r²SCAN+SOC gives the (100) surface of BaAu4As2 (C2/m) (12.0 Å film) a density of states N(E) averaged over approximately EF ± 0.2 eV of 0.187 states/eV per atom.
BLYP predicts that the (010) surface plane of NiHf2Ge2 (C2/m) (5.9 Å film) has a density of states N(E) averaged over approximately EF ± 0.2 eV of 0.862 states/eV per atom.
HISS gives the (11-20) surface of CaVGe3 (P63/mmc) (6.1 Å film) a density of states N(E) averaged over approximately EF ± 0.2 eV of 0.473 states/eV per atom.
PBEsol gives the (11-20) surface plane of FeLaSi2 (R-3m) (3.9 Å film) a density of states N(E) averaged over approximately EF ± 0.2 eV of 0.884 states/eV per atom, an electron spin polarization in an energy window around EF of -39.67 % and a largest on-site spin moment of 2.094 μB.